Within r²SCAN, an O atom (bonded to 2 Ga and 1 Zn; 3.32 Å from the defect) at interstitial H (charge +1; as a hydroxyl; nearest metals Zn at 2.3 Å, In at 2.5 Å, Zn at 2.6 Å, Ga at 2.6 Å and Zn at 2.8 Å) in amorphous InGaZnO4 (remark: such values missed their lab check; a learned potential made the glass) is found to have a quadrupole coupling C_Q of ¹⁷O of 5.46 MHz and a field-gradient asymmetry η of 0.40.